Computed values

Task: estimate the rev-vdW-DF2//r2SCAN+rVV10 result for the etch step (*O)SiF3 + ClF3(g) → *OClF2 + SiF4(g) (ClF3 breaking the last Si-O back bond; once the site has reacted with 2 HF) on amorphous SiO₂ slab carrying 4.1 F atoms per nm² of surface (at the silicon atom originally bound to fluorine at 1.56, 1.57 and 1.57 Å and to oxygen at 1.60 Å, with the 1.60 Å bond being cleaved, 1.45 nm² slab model) (remark: not checked against measurements; a better way to the gas may need less; one patch of a glass that a learned potential made; one site of one small amorphous model; the surface is metastable, as it has a lower form).
Answer: energy required to desorb the volatile reaction product 0.32 eV